Computed values

When triclinic La2SiO7C [P-1, no. 2] (calculated at 600 K) is calculated with DFT-r2SCAN, the phonon frequency at which cumulative κ_lat reaches 50% of the total is 58 cm⁻¹ and the phonon frequency at which cumulative κ_lat reaches 90% of the total is 383 cm⁻¹. We ran r2SCAN+rVV10 on monoclinic hafnium tetrachloride (HfCl4) [P2/c, no. 13] (calculated at 300 K) and found that its phonon frequency at which cumulative κ_lat reaches 50% of the total is 26 cm⁻¹ and its phonon frequency at which cumulative κ_lat reaches 90% of the total is 104 cm⁻¹. When Nd4Si2O7Se3 [I41/amd] (at 600 K) is calculated with DFT-r2SCAN, the phonon frequency at which cumulative κ_lat reaches 50% of the total is 52 cm⁻¹ and the phonon frequency at which cumulative κ_lat reaches 90% of the total is 206 cm⁻¹. We ran DFT-r2SCAN on trigonal SnAlSbO6 [P-31c, no. 163] (calculated at 600 K) and found that its phonon frequency at which cumulative κ_lat reaches 50% of the total is 97 cm⁻¹ and its phonon frequency at which cumulative κ_lat reaches 90% of the total is 267 cm⁻¹. When Cu4TiTe4 [I-42m] (at 600 K) is calculated with DFT-r2SCAN, the phonon frequency at which cumulative κ_lat reaches 50% of the total is 28 cm⁻¹ and the phonon frequency at which cumulative κ_lat reaches 90% of the total is 60 cm⁻¹. We ran DFT-r2SCAN on hexagonal AlCa3Na3P4 [P63mc, no. 186] (calculated at 600 K) and found that its phonon frequency at which cumulative κ_lat reaches 50% of the total is 48 cm⁻¹ and its phonon frequency at which cumulative κ_lat reaches 90% of the total is 177 cm⁻¹. When monoclinic SnCs2S3 [C2/m, no. 12] (calculated at 300 K) is calculated with r2SCAN+rVV10, the phonon frequency at which cumulative κ_lat reaches 50% of the total is 24 cm⁻¹ and the phonon frequency at which cumulative κ_lat reaches 90% of the total is 70 cm⁻¹. When monoclinic zirconium tungstate (ZrW2O8) [C2/m, no. 12] (calculated at 300 K) is calculated with r2SCAN+rVV10, the phonon frequency at which cumulative κ_lat reaches 50% of the total is 46 cm⁻¹ and the phonon frequency at which cumulative κ_lat reaches 90% of the total is 171 cm⁻¹. We ran DFT-r2SCAN on orthorhombic GaLaBaO4 [P212121, no. 19] (calculated at 300 K) and found that its phonon frequency at which cumulative κ_lat reaches 50% of the total is 44 cm⁻¹ and its phonon frequency at which cumulative κ_lat reaches 90% of the total is 157 cm⁻¹. When orthorhombic Zn3MgO4 [Pmn21, no. 31] (calculated at 300 K) is calculated with DFT-r2SCAN, the phonon frequency at which cumulative κ_lat reaches 50% of the total is 68 cm⁻¹ and the phonon frequency at which cumulative κ_lat reaches 90% of the total is 127 cm⁻¹. When tetragonal Ca2SrSbN [P4/mmm, no. 123] (calculated at 600 K) is calculated with DFT-r2SCAN, the phonon frequency at which cumulative κ_lat reaches 50% of the total is 74 cm⁻¹ and the phonon frequency at which cumulative κ_lat reaches 90% of the total is 292 cm⁻¹. When Cr2Sr3Ge3O12 garnet (calculated at 600 K) is calculated with r2SCAN+U, the phonon frequency at which cumulative κ_lat reaches 50% of the total is 51 cm⁻¹ and the phonon frequency at which cumulative κ_lat reaches 90% of the total is 148 cm⁻¹. We ran r2SCAN+rVV10 on monoclinic SnHgAg2Te3S [Cm, no. 8] (calculated at 300 K) and found that its phonon frequency at which cumulative κ_lat reaches 50% of the total is 15 cm⁻¹ and its phonon frequency at which cumulative κ_lat reaches 90% of the total is 66 cm⁻¹. When RbZn2(BO3)Cl2 [R32] (at 300 K) is calculated with DFT-r2SCAN, the phonon frequency at which cumulative κ_lat reaches 50% of the total is 52 cm⁻¹ and the phonon frequency at which cumulative κ_lat reaches 90% of the total is 166 cm⁻¹. When double perovskite CoSr2TeO6 (calculated at 600 K) is calculated with r2SCAN+U, the phonon frequency at which cumulative κ_lat reaches 50% of the total is 63 cm⁻¹ and the phonon frequency at which cumulative κ_lat reaches 90% of the total is 583 cm⁻¹. We ran DFT-r2SCAN on orthorhombic HfGd2O5 [Pnma, no. 62] (calculated at 300 K) and found that its phonon frequency at which cumulative κ_lat reaches 50% of the total is 43 cm⁻¹ and its phonon frequency at which cumulative κ_lat reaches 90% of the total is 128 cm⁻¹.